Within r²SCAN+rVV10, IrIn31Sb32 in P-43m is found to have an E_f of -0.2 eV atom⁻¹.
Within r2SCAN meta-GGA, a neutral missing Se atom in rhombohedral Pt2Se3 in R-3m (Se-rich) is found to have a formation energy E_f of 1.8 eV.